DFT results

Crystal	Symmetry	System	Theory	Result	measured
GeLaNi2	Cmcm	+1.6% (001) biaxial strain	DFT (r2SCAN)	lattice constant a 4.147 Å; lattice constant b 17.63 Å; lattice constant c 3.974 Å; density 7.521 g/cm³; mean distance to the nearest neighbour 2.555 Å; shortest distance from Ge to its first shell of neighbours 2.365 Å	-
Ga5La3O14Sn	P321	-	DFT-PBEsol	theoretical smallest direct gap 3.494 eV	band gap = 4.6 eV (langasite family)
Mo3Ru5	P4/mmm	-	MS-B86bl	volume 14.7 Å³ per atom	-
AsCuSr	P4/nmm	-	DFT-PBEsol	bulk modulus 57 GPa	-
Co3Si	Fm-3m	-	DFT (LDA)	density of states within about 0.2 eV of the Fermi level 1.793 states/eV per atom; mean Fermi velocity 1.684 10⁵ m/s; spin polarisation near the Fermi level -73.44 %; largest spin moment on one atom 1.315 μB	-
Al4Ge2La3	C2/m	-	r²SCAN+SOC	density of states within about 0.2 eV of the Fermi level 0.356 states/eV per atom	-
La2P4O8BrCl	I4/mmm	-	hybrid DFT (HSE06)	theoretical band gap 0.50 eV	-
Ca2CdO3	Immm	-	DFT (LDA)	shear modulus (Hill average) 71.71 GPa; Young's modulus (Hill average) 182.3 GPa; Poisson's ratio (Hill average) 0.271; longitudinal speed of sound in a polycrystal 6.673 km/s; transverse speed of sound in a polycrystal 3.740 km/s	-